With DFT (r2SCAN), we obtain for an O atom (bonded to 2 In and 2 Zn; to 1 In and 2 Zn without the defect; 3.82 Å from the defect) at an O vacancy holding one H (charge -1; as H on metal; the missing O was bonded to 3 In and 1 Zn; nearest metals Zn at 1.8 Å, In at 1.9 Å, Zn at 2.0 Å, In at 2.8 Å and In at 3.7 Å) in non-crystalline In-Zn oxide of metal composition In:Zn = 1:3 (remark: such values missed their lab check; a learned potential made the glass; it may ionize in a larger cell; metals trap two of the electrons, and in HSE06 such forms are almost never as stable as charge +1; includes a lasting rearrangement of the glass) a ¹⁷O C_Q of 1.73 MHz and a ηQ of 0.49.